r2SCAN+rVV10 predicts that La4ThP5 in I4/m, No. 87 has an ε″ (interband, 3 eV) of 7.5 and an ε″ (interband, 5 eV) of 6.9.
DFT-r2SCAN predicts that Mg4CuAu3 in R-3m, No. 166 has an ε″ (interband, 0.5 eV) of 52, an ε″ (interband, 0.75 eV) of 26, an ε″ (interband, 1 eV) of 20, an ε″ (interband, 1.25 eV) of 28, an ε″ (interband, 1.5 eV) of 30 and an ε″ (interband, 2 eV) of 12.